First-principles data

GGA-PBEsol run on RuCo2 (P-3m1, No. 164) (remark: not the ground state; doubtful) finished: magnetic moment = 0.88 μB per atom
PW91 run on Ta5Ge3 (I4/mcm, No. 140) finished: density of states within about 0.4 eV of the Fermi level = 0.501 states/eV per atom
GGA-PBEsol run on ordered TiGe0.5Si1.5 (C2, No. 5) finished: density of states within about 0.2 eV of the Fermi level = 0.368 states/eV per atom
PW91 run on Be4CuZn (F-43m) finished: density of states within about 0.2 eV of the Fermi level = 0.153 states/eV per atom
GGA-PBEsol run on Na6ZnSb2 (C2/m) finished: density of states within about 0.2 eV of the Fermi level = 0.258 states/eV per atom
GGA-PBEsol run on ordered W0.5Mo0.5S3 (P4/mmm, No. 123), external pressure of 4 GPa finished: volume = 24.0 Å³ per atom
r²SCAN run on hcp Cu (P63/mmc), +3% uniaxial strain along [11-20] finished: density of states within about 0.2 eV of the Fermi level = 0.311 states/eV per atom, mean Fermi velocity = 10.10 10⁵ m/s, energy relative to the unstrained cell = 4.257 meV/atom, uniaxial stress, positive in tension = 3.704 GPa
GGA-PBE run on YScGaN3 (P3m1, No. 156) finished: lowest optical phonon at the zone centre (negative if imaginary) = 80.97 cm⁻¹, mean electronic relative permittivity = 9.673
PBE+U run on Sr4FeWO8 (Cmmm, No. 65) finished: lattice constant a = 5.720 Å, lattice constant b = 12.66 Å, lattice constant c = 5.738 Å
GGA-PBE run on HT-clinoenstatite MgSiO3, under biaxial strain of +3% in the (001) plane, other dimensions fixed finished: energy relative to the unstrained cell = 11.88 meV/atom, mean in-plane stress, positive in tension = 5.179 GPa
GGA-PBEsol run on SbGaS2Te (Imm2, No. 44), external pressure of 3 GPa finished: volume = 25.7 Å³ per atom
GFN1-xTB (tight binding) run on ordered Ge0.5Si2.5N4 (I-4, No. 82), (100) plane strained biaxially by +1.5% finished: electron effective mass = 0.88 electron masses
r²SCAN+rVV10 run on TiS2 (Pa-3, No. 205) finished: density of states within about 0.4 eV of the Fermi level = 0.410 states/eV per atom
PBE+U run on GdNb2Fe10 (Immm, No. 71) finished: magnetic moment = 0.87 μB per atom
PBE0 run on Mg2Hg3S4Se (R3m, No. 160) finished: calculated band gap = 1.86 eV
GW (G0W0 from LDA) run on HfSSe (P3m1, No. 156), under +1.5% shear between [0001] and [1-100] finished: calculated smallest direct gap = 2.250 eV